First-principles data

YRh4B4 in P4_2/nmc, tetragonal
functional: r²SCAN
temperature coefficient of resistivity at room temperature: 0.38 % per K
resistivity ρ at T = 77 K: 11 μΩ cm
8 nm wire resistivity at room temperature along the best of three axes: 79 μΩ cm
current-weighted electron mean free path at room temperature: 2.0 nm
Drude relaxation time at room temperature: 4.5 fs
electronic contribution to the thermal conductivity at room temperature (Wiedemann–Franz law): 9.9 W m⁻¹ K⁻¹

LaPd5 in P6/mmm
functional: r²SCAN
temperature coefficient of resistivity at room temperature: 0.34 % per K
resistivity ρ at T = 77 K: 10 μΩ cm
8 nm wire resistivity at room temperature along the best of three axes: 50 μΩ cm
current-weighted electron mean free path at room temperature: 3.4 nm
Drude relaxation time at room temperature: 6.3 fs
electronic contribution to the thermal conductivity at room temperature (Wiedemann–Franz law): 15 W m⁻¹ K⁻¹

Y8Rh5C12 in C2/m
functional: PBEsol
temperature coefficient of resistivity at room temperature: 0.38 % per K
resistivity ρ at T = 77 K: 17 μΩ cm
8 nm wire resistivity at room temperature along the best of three axes: 92 μΩ cm
current-weighted electron mean free path at room temperature: 4.3 nm
Drude relaxation time at room temperature: 9.6 fs
electronic contribution to the thermal conductivity at room temperature (Wiedemann–Franz law): 7.3 W m⁻¹ K⁻¹

LaIn2Ge in P4mm, tetragonal
functional: r²SCAN
temperature coefficient of resistivity at room temperature: 0.35 % per K
resistivity ρ at T = 77 K: 5.9 μΩ cm
8 nm wire resistivity at room temperature along the best of three axes: 37 μΩ cm
current-weighted electron mean free path at room temperature: 8.8 nm
Drude relaxation time at room temperature: 12 fs
electronic contribution to the thermal conductivity at room temperature (Wiedemann–Franz law): 25 W m⁻¹ K⁻¹

LaPtSi2 in Cmcm, orthorhombic
functional: r²SCAN
temperature coefficient of resistivity at room temperature: 0.38 % per K
resistivity ρ at T = 77 K: 2.6 μΩ cm
8 nm wire resistivity at room temperature along the best of three axes: 31 μΩ cm
current-weighted electron mean free path at room temperature: 9.4 nm
Drude relaxation time at room temperature: 12 fs
electronic contribution to the thermal conductivity at room temperature (Wiedemann–Franz law): 38 W m⁻¹ K⁻¹

BaPtP in P2_13, cubic
functional: r²SCAN
temperature coefficient of resistivity at room temperature: 0.37 % per K
resistivity ρ at T = 77 K: 21 μΩ cm
8 nm wire resistivity at room temperature along the best of three axes: 200 μΩ cm
current-weighted electron mean free path at room temperature: 4.8 nm
Drude relaxation time at room temperature: 13 fs
electronic contribution to the thermal conductivity at room temperature (Wiedemann–Franz law): 5.4 W m⁻¹ K⁻¹

NiSi (nickel monosilicide) in Pmmn, orthorhombic
functional: r²SCAN
temperature coefficient of resistivity at room temperature: 0.39 % per K
resistivity ρ at T = 77 K: 1.2 μΩ cm
8 nm wire resistivity at room temperature along the best of three axes: 16 μΩ cm
current-weighted electron mean free path at room temperature: 15 nm
Drude relaxation time at room temperature: 20 fs
electronic contribution to the thermal conductivity at room temperature (Wiedemann–Franz law): 76 W m⁻¹ K⁻¹

TmPt2Sn in P6_3/mmc, hexagonal
functional: r²SCAN
temperature coefficient of resistivity at room temperature: 0.35 % per K
resistivity ρ at T = 77 K: 3.3 μΩ cm
8 nm wire resistivity at room temperature along the best of three axes: 25 μΩ cm
current-weighted electron mean free path at room temperature: 9.5 nm
Drude relaxation time at room temperature: 13 fs
electronic contribution to the thermal conductivity at room temperature (Wiedemann–Franz law): 44 W m⁻¹ K⁻¹

Ni3Sn4 in R-3m, rhombohedral
functional: PBEsol+SOC
temperature coefficient of resistivity at room temperature: 0.36 % per K
resistivity ρ at T = 77 K: 1.2 μΩ cm
8 nm wire resistivity at room temperature along the best of three axes: 16 μΩ cm
current-weighted electron mean free path at room temperature: 16 nm
Drude relaxation time at room temperature: 19 fs
electronic contribution to the thermal conductivity at room temperature (Wiedemann–Franz law): 100 W m⁻¹ K⁻¹

Sc3GeN in Cmcm, orthorhombic
functional: r²SCAN
temperature coefficient of resistivity at room temperature: 0.38 % per K
resistivity ρ at T = 77 K: 6.1 μΩ cm
8 nm wire resistivity at room temperature along the best of three axes: 25 μΩ cm
current-weighted electron mean free path at room temperature: 4.5 nm
Drude relaxation time at room temperature: 9.7 fs
electronic contribution to the thermal conductivity at room temperature (Wiedemann–Franz law): 17 W m⁻¹ K⁻¹

La2NiSb4 in P-4m2, tetragonal
functional: PBEsol+SOC
temperature coefficient of resistivity at room temperature: 0.35 % per K
resistivity ρ at T = 77 K: 8.1 μΩ cm
8 nm wire resistivity at room temperature along the best of three axes: 46 μΩ cm
current-weighted electron mean free path at room temperature: 5.4 nm
Drude relaxation time at room temperature: 11 fs
electronic contribution to the thermal conductivity at room temperature (Wiedemann–Franz law): 18 W m⁻¹ K⁻¹

W3Mo in Immm
functional: PBEsol+SOC
temperature coefficient of resistivity at room temperature: 0.37 % per K
resistivity ρ at T = 77 K: 0.73 μΩ cm
8 nm wire resistivity at room temperature along the best of three axes: 16 μΩ cm
current-weighted electron mean free path at room temperature: 16 nm
Drude relaxation time at room temperature: 17 fs
electronic contribution to the thermal conductivity at room temperature (Wiedemann–Franz law): 130 W m⁻¹ K⁻¹

β-LiSn in I41/amd
functional: PBEsol+SOC
temperature coefficient of resistivity at room temperature: 0.35 % per K
resistivity ρ at T = 77 K: 4.3 μΩ cm
8 nm wire resistivity at room temperature along the best of three axes: 45 μΩ cm
current-weighted electron mean free path at room temperature: 9.7 nm
Drude relaxation time at room temperature: 10 fs
electronic contribution to the thermal conductivity at room temperature (Wiedemann–Franz law): 33 W m⁻¹ K⁻¹

Ba2Mg16Al in R3m, rhombohedral
functional: r²SCAN
temperature coefficient of resistivity at room temperature: 0.36 % per K
resistivity ρ at T = 77 K: 6.0 μΩ cm
8 nm wire resistivity at room temperature along the best of three axes: 69 μΩ cm
current-weighted electron mean free path at room temperature: 7.8 nm
Drude relaxation time at room temperature: 15 fs
electronic contribution to the thermal conductivity at room temperature (Wiedemann–Franz law): 19 W m⁻¹ K⁻¹

ZrZn2Ge2 in Cmcm, orthorhombic
functional: r²SCAN
temperature coefficient of resistivity at room temperature: 0.36 % per K
resistivity ρ at T = 77 K: 5.3 μΩ cm
8 nm wire resistivity at room temperature along the best of three axes: 46 μΩ cm
current-weighted electron mean free path at room temperature: 6.8 nm
Drude relaxation time at room temperature: 10 fs
electronic contribution to the thermal conductivity at room temperature (Wiedemann–Franz law): 21 W m⁻¹ K⁻¹

Y2Ir2Cu in Immm
functional: r²SCAN
temperature coefficient of resistivity at room temperature: 0.35 % per K
resistivity ρ at T = 77 K: 6.9 μΩ cm
8 nm wire resistivity at room temperature along the best of three axes: 45 μΩ cm
current-weighted electron mean free path at room temperature: 5.3 nm
Drude relaxation time at room temperature: 9.1 fs
electronic contribution to the thermal conductivity at room temperature (Wiedemann–Franz law): 21 W m⁻¹ K⁻¹

MgRhIr2 in Imm2, orthorhombic
functional: PBEsol+SOC
temperature coefficient of resistivity at room temperature: 0.36 % per K
resistivity ρ at T = 77 K: 1.9 μΩ cm
8 nm wire resistivity at room temperature along the best of three axes: 12 μΩ cm
current-weighted electron mean free path at room temperature: 9.1 nm
Drude relaxation time at room temperature: 15 fs
electronic contribution to the thermal conductivity at room temperature (Wiedemann–Franz law): 59 W m⁻¹ K⁻¹

YPdZn in P-62m
functional: r²SCAN
temperature coefficient of resistivity at room temperature: 0.35 % per K
resistivity ρ at T = 77 K: 11 μΩ cm
8 nm wire resistivity at room temperature along the best of three axes: 43 μΩ cm
current-weighted electron mean free path at room temperature: 3.2 nm
Drude relaxation time at room temperature: 6.0 fs
electronic contribution to the thermal conductivity at room temperature (Wiedemann–Franz law): 13 W m⁻¹ K⁻¹

Nb5AlP2 in I4/mcm, tetragonal
functional: r²SCAN
temperature coefficient of resistivity at room temperature: 0.38 % per K
resistivity ρ at T = 77 K: 4.0 μΩ cm
8 nm wire resistivity at room temperature along the best of three axes: 45 μΩ cm
current-weighted electron mean free path at room temperature: 4.8 nm
Drude relaxation time at room temperature: 9.0 fs
electronic contribution to the thermal conductivity at room temperature (Wiedemann–Franz law): 22 W m⁻¹ K⁻¹

HoAl2 in Fd-3m, cubic
functional: r²SCAN
temperature coefficient of resistivity at room temperature: 0.38 % per K
resistivity ρ at T = 77 K: 4.4 μΩ cm
8 nm wire resistivity at room temperature along the best of three axes: 55 μΩ cm
current-weighted electron mean free path at room temperature: 6.3 nm
Drude relaxation time at room temperature: 10 fs
electronic contribution to the thermal conductivity at room temperature (Wiedemann–Franz law): 22 W m⁻¹ K⁻¹

G-phase Ti6Ni7Al16
functional: r²SCAN
temperature coefficient of resistivity at room temperature: 0.38 % per K
resistivity ρ at T = 77 K: 9.1 μΩ cm
8 nm wire resistivity at room temperature along the best of three axes: 110 μΩ cm
current-weighted electron mean free path at room temperature: 6.5 nm
Drude relaxation time at room temperature: 14 fs
electronic contribution to the thermal conductivity at room temperature (Wiedemann–Franz law): 12 W m⁻¹ K⁻¹

ScNiSi in Pnma, orthorhombic
functional: r²SCAN
temperature coefficient of resistivity at room temperature: 0.38 % per K
resistivity ρ at T = 77 K: 4.7 μΩ cm
8 nm wire resistivity at room temperature along the best of three axes: 29 μΩ cm
current-weighted electron mean free path at room temperature: 5.3 nm
Drude relaxation time at room temperature: 12 fs
electronic contribution to the thermal conductivity at room temperature (Wiedemann–Franz law): 20 W m⁻¹ K⁻¹

YPtIn in P-62m, hexagonal
functional: PBEsol+SOC
temperature coefficient of resistivity at room temperature: 0.35 % per K
resistivity ρ at T = 77 K: 9.4 μΩ cm
8 nm wire resistivity at room temperature along the best of three axes: 34 μΩ cm
current-weighted electron mean free path at room temperature: 4.8 nm
Drude relaxation time at room temperature: 8.8 fs
electronic contribution to the thermal conductivity at room temperature (Wiedemann–Franz law): 15 W m⁻¹ K⁻¹

Sr2Pd2In in C2/c, monoclinic
functional: r²SCAN
temperature coefficient of resistivity at room temperature: 0.34 % per K
resistivity ρ at T = 77 K: 5.6 μΩ cm
8 nm wire resistivity at room temperature along the best of three axes: 50 μΩ cm
current-weighted electron mean free path at room temperature: 15 nm
Drude relaxation time at room temperature: 27 fs
electronic contribution to the thermal conductivity at room temperature (Wiedemann–Franz law): 27 W m⁻¹ K⁻¹